Simulation summary

the gas-phase reaction PH2(iPr) → PH3 + propene | transition-state theory on PBE0-D3(BJ) (remark: not checked against measurements) | lg(k∞/s⁻¹) at T = 200 °C -16.8 | lg(k∞/s⁻¹) at T = 300 °C -11.5 | lg(k∞/s⁻¹) at T = 400 °C -7.7
gas-phase reaction SeH(OiPr) → Se + iPrOH | transition-state theory on CCSD(T)//PBE0-D3(BJ) (remark: not checked against measurements; the products need a change of spin) | lg(k∞/s⁻¹) at T = 200 °C -4.7 | lg(k∞/s⁻¹) at T = 300 °C -1.6 | lg(k∞/s⁻¹) at T = 400 °C 0.6
gas-phase reaction AsEt3 → AsHEt2 + C2H4 | transition-state theory on ωB97M-V//PBE0-D3(BJ) (remark: not checked against measurements) | lg(k∞/s⁻¹) at T = 200 °C -17.8 | lg(k∞/s⁻¹) at T = 300 °C -12.2 | lg(k∞/s⁻¹) at T = 400 °C -8.3
gas-phase reaction Ge(OEt)4 → Ge(OH)(OEt)3 + C2H4 | transition-state theory on r2SCAN-D4//PBE0-D3(BJ) (remark: not checked against measurements) | lg(k∞/s⁻¹) at T = 200 °C -12.4 | lg(k∞/s⁻¹) at T = 300 °C -7.7 | lg(k∞/s⁻¹) at T = 400 °C -4.5
gas-phase reaction SnCl3(NHiPr) → SnHCl3 + HN=CMe2 | transition-state theory on r2SCAN-D4//PBE0-D3(BJ) (remark: not checked against measurements) | lg(k∞/s⁻¹) at T = 200 °C -8.1 | lg(k∞/s⁻¹) at T = 300 °C -4.4 | lg(k∞/s⁻¹) at T = 400 °C -1.7
gas-phase reaction AlH2Ph → AlH + C6H6 | transition-state theory on PBE0-D3(BJ) (remark: not checked against measurements) | lg(k∞/s⁻¹) at T = 200 °C -17.3 | lg(k∞/s⁻¹) at T = 300 °C -11.9 | lg(k∞/s⁻¹) at T = 400 °C -8.1
gas-phase reaction Zr(iPr)(NMe2)3 → ZrH(NMe2)3 + propene | transition-state theory on ωB97M(2)//PBE0-D3(BJ) (remark: not checked against measurements) | lg(k∞/s⁻¹) at T = 200 °C -1.7 | lg(k∞/s⁻¹) at T = 300 °C 0.8 | lg(k∞/s⁻¹) at T = 400 °C 2.6
gas-phase reaction Cu(OtBu) → Cu(OH) + Me2C=CH2 | transition-state theory on ωB97M(2)//PBE0-D3(BJ) (remark: not checked against measurements; the program warned about an electronic state) | lg(k∞/s⁻¹) at T = 200 °C -13.3 | lg(k∞/s⁻¹) at T = 300 °C -8.6 | lg(k∞/s⁻¹) at T = 400 °C -5.3
the gas-phase reaction BH2Me → BH + CH4 | transition-state theory on CCSD(T)//PBE0-D3(BJ) (remark: not checked against measurements) | lg(k∞/s⁻¹) at T = 200 °C -29.7 | lg(k∞/s⁻¹) at T = 300 °C -22.2 | lg(k∞/s⁻¹) at T = 400 °C -16.8
gas-phase reaction SeH(NEt2) → SeH(NHEt) + C2H4 | transition-state theory on ωB97M-V//PBE0-D3(BJ) (remark: not checked against measurements) | lg(k∞/s⁻¹) at T = 200 °C -17.8 | lg(k∞/s⁻¹) at T = 300 °C -12.2 | lg(k∞/s⁻¹) at T = 400 °C -8.3
gas-phase reaction W(NtBu)2(OiPr)2 → W(NtBu)2(OH)(OiPr) + propene | transition-state theory on PBE0-D3(BJ) (remark: not checked against measurements) | lg(k∞/s⁻¹) at T = 200 °C -13.1 | lg(k∞/s⁻¹) at T = 300 °C -8.3 | lg(k∞/s⁻¹) at T = 400 °C -5.0
the gas-phase reaction Sb(OiPr)3 → SbH(OiPr)2 + Me2CO | transition-state theory on ωB97M(2)//PBE0-D3(BJ) (remark: not checked against measurements) | lg(k∞/s⁻¹) at T = 200 °C -6.4 | lg(k∞/s⁻¹) at T = 300 °C -3.0 | lg(k∞/s⁻¹) at T = 400 °C -0.5
the gas-phase reaction MoHCl3(thf)2 → MoCl2(thf)2 + HCl, thf: tetrahydrofuran | transition-state theory on r2SCAN-D4//PBE0-D3(BJ) (remark: not checked against measurements; the products need a change of spin) | lg(k∞/s⁻¹) at T = 200 °C -10.2 | lg(k∞/s⁻¹) at T = 300 °C -6.0 | lg(k∞/s⁻¹) at T = 400 °C -3.0
gas-phase reaction Sn(iBu)Cl3 → SnHCl3 + Me2C=CH2 | transition-state theory on CCSD(T)//PBE0-D3(BJ) (remark: not checked against measurements) | lg(k∞/s⁻¹) at T = 200 °C -17.5 | lg(k∞/s⁻¹) at T = 300 °C -12.2 | lg(k∞/s⁻¹) at T = 400 °C -8.4
gas-phase reaction AsH2(NEt2) → AsH2(NHEt) + C2H4 | transition-state theory on ωB97M(2)//PBE0-D3(BJ) (remark: not checked against measurements) | lg(k∞/s⁻¹) at T = 200 °C -17.0 | lg(k∞/s⁻¹) at T = 300 °C -11.6 | lg(k∞/s⁻¹) at T = 400 °C -7.9
gas-phase reaction TaF4(NEt2) → TaF4(NHEt) + C2H4 | transition-state theory on r2SCAN-D4//PBE0-D3(BJ) (remark: not checked against measurements) | lg(k∞/s⁻¹) at T = 200 °C -16.0 | lg(k∞/s⁻¹) at T = 300 °C -10.7 | lg(k∞/s⁻¹) at T = 400 °C -7.0
gas-phase reaction InCl2(O2CH) → InHCl2 + CO2 | transition-state theory on r2SCAN-D4//PBE0-D3(BJ) (remark: not checked against measurements) | lg(k∞/s⁻¹) at T = 200 °C -2.1 | lg(k∞/s⁻¹) at T = 300 °C 0.7 | lg(k∞/s⁻¹) at T = 400 °C 2.6
the gas-phase reaction NiHF → Ni + HF | transition-state theory on PBE0-D3(BJ) (remark: not checked against measurements) | lg(k∞/s⁻¹) at T = 200 °C -6.9 | lg(k∞/s⁻¹) at T = 300 °C -3.4 | lg(k∞/s⁻¹) at T = 400 °C -0.9
gas-phase reaction TiEtCl3 → TiHCl3 + C2H4 | transition-state theory on ωB97M-V//PBE0-D3(BJ) (remark: not checked against measurements; the saddle lies below the separated products) | lg(k∞/s⁻¹) at T = 200 °C -2.8 | lg(k∞/s⁻¹) at T = 300 °C 0.0 | lg(k∞/s⁻¹) at T = 400 °C 1.9
gas-phase reaction TiH(OtBu)3 → Ti(OtBu)2 + tBuOH | transition-state theory on ωB97M(2)//PBE0-D3(BJ) (remark: not checked against measurements; the saddle lies below the separated products; the program warned about an electronic state; the products need a change of spin) | lg(k∞/s⁻¹) at T = 200 °C -12.5 | lg(k∞/s⁻¹) at T = 300 °C -7.8 | lg(k∞/s⁻¹) at T = 400 °C -4.5
the gas-phase reaction GeMe3Et → GeHMe3 + C2H4 | transition-state theory on CCSD(T)//PBE0-D3(BJ) (remark: not checked against measurements) | lg(k∞/s⁻¹) at T = 200 °C -31.5 | lg(k∞/s⁻¹) at T = 300 °C -23.7 | lg(k∞/s⁻¹) at T = 400 °C -18.2
gas-phase reaction InMe2(OiPr) → InMe2(OH) + propene | transition-state theory on CCSD(T)//PBE0-D3(BJ) (remark: not checked against measurements) | lg(k∞/s⁻¹) at T = 200 °C -14.6 | lg(k∞/s⁻¹) at T = 300 °C -9.6 | lg(k∞/s⁻¹) at T = 400 °C -6.1
gas-phase reaction Si(OMe)3(OiPr) → SiH(OMe)3 + Me2CO | transition-state theory on r2SCAN-D4//PBE0-D3(BJ) (remark: not checked against measurements) | lg(k∞/s⁻¹) at T = 200 °C -17.5 | lg(k∞/s⁻¹) at T = 300 °C -12.2 | lg(k∞/s⁻¹) at T = 400 °C -8.3
gas-phase reaction Ti(C5Me5)H(OMe)2 → Ti(C5Me5)(OMe) + MeOH | transition-state theory on PBE0-D3(BJ) (remark: not checked against measurements; the saddle lies below the separated products; the products need a change of spin) | lg(k∞/s⁻¹) at T = 200 °C -11.2 | lg(k∞/s⁻¹) at T = 300 °C -6.9 | lg(k∞/s⁻¹) at T = 400 °C -3.8
gas-phase reaction Li(NMe2) → LiH + MeN=CH2 | transition-state theory on CCSD(T)//PBE0-D3(BJ) (remark: not checked against measurements; the saddle lies below the separated products) | lg(k∞/s⁻¹) at T = 200 °C 1.4 | lg(k∞/s⁻¹) at T = 300 °C 4.2 | lg(k∞/s⁻¹) at T = 400 °C 6.1
gas-phase reaction GaH2Br → GaH + HBr | transition-state theory on CCSD(T)//PBE0-D3(BJ) (remark: not checked against measurements) | lg(k∞/s⁻¹) at T = 200 °C -9.7 | lg(k∞/s⁻¹) at T = 300 °C -5.5 | lg(k∞/s⁻¹) at T = 400 °C -2.6